Computed values

hydroxylated α-cristobalite SiO₂(101) (single silanols, 4.9 OH/nm²), band of the Si-O stretch of O bonded to Hf and Si (mixed with the Hf-O stretch of O bonded to Hf and Si; one mode per cell) at the reacting site before the step Hf-O-H* + Hf(NMe2)4 → Hf-O-Hf(NMe2)3* + HNMe2 (earlier: HfCl4 binds at O-H and loses Cl as HCl, then H2O replaces the grafted group's Cl with OH, releasing HCl (three times)), cell covering 1.6 square nanometres by PBEsol (remark: not checked against measurements; rough, from few k-points) -> infrared intensity (per cell, summed over both in-plane directions) 34 km/mol
clean Si(001)-(2×1) surface, band of the Si-H stretch of SiH3 bonded to C (the higher in wavenumber of 2 such; one mode per cell) at the reacting site after the step SiH4(g) → SiH3* + H* (at the two atoms of one dimer (bare Si and bare C)), cell covering 2.4 square nanometres by PBEsol (remark: not checked against measurements; another conformer than in r2SCAN+rVV10; the product may have lower forms; rough, from few k-points) -> infrared intensity (per cell, summed over both in-plane directions) 25 km/mol
bare (0001)-oriented Ru, band of the rock of CH3 bonded to C (the 3rd highest in wavenumber of 4 such; 2 modes per cell) at the reacting site before the step ZnEt* → Zn* + Et* (earlier: ZnEt2 dissociates at its bond to Et), cell covering 1.0 square nanometres by r2SCAN+rVV10 (remark: not checked against measurements) -> infrared intensity (per cell, field normal to the surface) 0.1 km/mol
OH-terminated amorphous InGaZnO₄ (6.9 OH nm⁻²), band of the O-H stretch of hydrogen-bonded OH bonded to Al and In (one mode per cell) at the reacting site after the step O-AlCl2* + H2O → O-AlCl(OH)* + HCl (earlier: AlCl3 monomer binds at O-H and loses Cl as HCl), cell covering 1.2 square nanometres by PBEsol (remark: not checked against measurements; one small patch, and a learned potential made the glass; the product may have lower forms) -> infrared intensity (per cell, field normal to the surface) 190 km/mol
Ge(100)-(2×1), with one H on each dimer atom, band of the antisymmetric deformation of CH3 bonded to N (12 modes per cell) at the reacting site after the step Ge-H* + Hf(NMe2)4 → Ge-Hf(NMe2)3* + HNMe2, 1.3 nm² cell by r2SCAN+rVV10 (remark: not checked against measurements; the product may have lower forms) -> infrared intensity (per cell, field normal to the surface) 22 km/mol
hydroxylated (0001) surface of α-Al₂O₃ at a bridging OH coverage of 15.3 nm⁻², band of the bend of OH bonded to three Al (the higher in wavenumber of 2 such; one mode per cell) at the reacting site after the step O-SiMe3* + AlMe3 → O-AlMe2* + SiMe4 (earlier: SiMe3(NMe2) binds at O-H and loses NMe2 as HNMe2), cell covering 1.4 square nanometres by r2SCAN+rVV10 (remark: not checked against measurements; the product may have lower forms) -> infrared intensity (per cell, field normal to the surface) 30 km/mol
hydroxylated monoclinic HfO₂(-111) with terminal and bridging OH densities of 2.3 and 2.3 nm⁻² respectively, band of the rock of CH3 bonded to C (mixed with the twist of CH2 bonded to C and Zn; the lower in wavenumber of 2 such; 2 modes per cell) at the reacting site after the step O-H* + ZnEt2 → O-ZnEt* + C2H6, cell covering 1.3 square nanometres by PBEsol (remark: not checked against measurements; the product may have lower forms) -> infrared intensity (per cell, field normal to the surface) 2.4 km/mol
bare Mo(110), band of the rock of CH3 bonded to N (the 3rd highest in wavenumber of 4 such; one mode per cell) at the reacting site before the step NMe2* + H* → HNMe2 (earlier: HNMe2 dissociates at a bond to H), 1.1 nm² cell by PBEsol (remark: not checked against measurements) -> infrared intensity (per cell, field normal to the surface) 0.0 km/mol
NH₂/NH-terminated β-Si₃N₄(0001) (6.0 NH₂ nm⁻², 6.0 NH nm⁻²), band of the free N-H stretch of hydrogen-bonded NH2 bonded to Hf and Si (one mode per cell) at the reacting site before the step N-HfCl2(NH2)* + NH3 → N-HfCl(NH2)2* + HCl (earlier: HfCl4 binds at N-H and loses Cl as HCl, then NH3 replaces the grafted group's Cl with NH2, releasing HCl), cell covering 1.5 square nanometres by rev-vdW-DF2 (remark: not checked against measurements) -> infrared intensity (per cell, field normal to the surface) 10 km/mol
bare (111)-oriented Ir, band of the Mo-Cl stretch of Cl bonded to Mo (one mode per cell) at the reacting site before the step MoO2Cl* → MoO2* + Cl* (earlier: MoO2Cl2 dissociates at its bond to Cl), cell covering 1.0 square nanometres by r2SCAN+rVV10 (remark: not checked against measurements) -> infrared intensity (per cell, field normal to the surface) 49 km/mol
AlN(10-10), with one NH2 on each top Al and one H on each top N, band of the antisymmetric N-H stretch of weakly hydrogen-bonded NH2 bonded to Al and Mo (one mode per cell) at the reacting site after the step N-H* + MoO2Cl2 → N-MoO2Cl* + HCl, 0.9 nm² cell by r2SCAN+rVV10 (remark: not checked against measurements; the product may have lower forms) -> infrared intensity (per cell, field normal to the surface) 1.0 km/mol